Simulation summary

compound  symmetry  case  functional  result
monoclinic Ag<sub>2</sub>HgSSiTe<sub>3</sub>  Cm  -  HSE06  formation energy from the elements -0.26 eV/atom
triclinic SeTe<sub>2</sub>  P1  -0.5% biaxial strain parallel to (001)  HSE06+D3  calculated bandgap energy 1.13 eV
cubic NbRu<sub>2</sub>  Fd-3m  -  HSE06  electronic density of states near the Fermi level (within about 0.2 eV) 1.000 states/eV per atom; VRH shear modulus G 105.4 GPa; Young's modulus (Voigt–Reuss–Hill average) 282.3 GPa; c<sub>11</sub> 401.7 GPa; c<sub>12</sub> 236.2 GPa; c<sub>44</sub> 124.0 GPa
CaCrF6  R-3m  -  LDA  electronic density of states near the Fermi level (within about 0.2 eV) 0.838 states/eV per atom; electron spin polarization in an energy window around E<sub>F</sub> 100 %; largest atomic spin magnetic moment 1.868 Bohr magnetons